formula, space group, functional, V/N [Å3/atom]
InGaAl2Bi3As, Cm, r2SCAN, 31.1
Cs₂In₂TeS₃, C2/c, r²SCAN+rVV10, 34.1